formula & case & theory & remark & ω_max(Γ) [cm-1] \\
\hline
GeSnSe4 & two-dimensional structure & PBE+D3(BJ) & without LO-TO splitting & 278 \\